Simulation summary

We ran r2SCAN+rVV10 on the removal of one surface atom as WO3(g) on initially bare W(110), after adsorbing 4.7 O per nm² (0.85 nm² cell) (remark: not checked against measurements; an upper bound) and found that its ΔE_rem (minimum over sites found, any ligands supplied by the surface) is 11.82 eV.
We ran ωB97M-V//PBE0-D3(BJ) on gaseous GeI2 and found that its spin multiplicity of the ground state is 1.
We ran r2SCAN on the Σ7 (321)[-111] symmetric tilt grain boundary in bcc Nb (remark: not checked against measurements; the work of separation may be too high) and found that its work of separation is 3.88 J/m^2.
We ran r2SCAN on As on Si's site at the Lomer edge dislocation in Si [Fd-3m] (Burgers vector 1/2⟨110⟩, line along ⟨110⟩, glide plane (001), core structure: 5/7 ring, one defect per 15.4 Å of line) (remark: the crystal between the cell's cores is strongly sheared) and found that its shortest interatomic distance to As at the core in charge state +1 is 2.32 Å, its Löwdin Q(As), core site, charge state +1 is 0.06 e, its distance of the lowest-energy site from the dislocation core centre, charge state +1 is 4.0 Å and its excess Voronoi volume of its most stable site in the clean dislocation core, for charge state +1 is -10.9 %.
We ran optB88-vdW//rev-vdW-DF2 on an adlayer of SiH3 on Ni(111) (0.85 nm² cell) (remark: not checked against measurements) and found that its average formation energy per adsorbed species at 1.2 per square nanometre, relative to SiH4 and H2 in the gas phase is -1.51 eV, its average formation energy per adsorbed species at 2.4 per square nanometre, relative to SiH4 and H2 in the gas phase is -1.49 eV, its average formation energy per adsorbed species at 3.5 per square nanometre, relative to SiH4 and H2 in the gas phase is -1.43 eV and its average formation energy per adsorbed species at 4.7 per square nanometre, relative to SiH4 and H2 in the gas phase is -1.31 eV.
When an O atom (bonded to 2 Ga and 1 Zn at 1.82 to 1.98 Å) in amorphous InGaZnO4 of low density (5.24 g/cm³) (defect-free, quenched sample 3) is calculated with LAK on r2SCAN geometries (remark: such values missed their lab check; a learned potential made the glass), the electric quadrupole coupling constant C_Q of the O-17 nucleus is 4.25 MHz.
We ran r2SCAN-D4//ωB97X-D3(BJ) on the gas-phase dissociative ionization e⁻ + TaCl(OEt) → Ta(OEt) + Cl⁺ + 2 e⁻ (remark: not checked against measurements; a ground state's spin is unsure) and found that its 0 K thermochemical threshold energy is 18.74 eV.
We ran PBEsol on rescaled r2SCAN geometries on the V_C–B complex in TiC [Fm-3m] (remark: not checked against measurements) and found that its log10 of the vacancy-to-host-atom ratio at which half of the boron is trapped at 100 °C is -17.2, its log10 of the vacancy-to-host-atom ratio at which half of the boron is trapped at 400 °C is -9.6 and its log10 of the vacancy-to-host-atom ratio at which half of the boron is trapped at 800 °C is -6.1.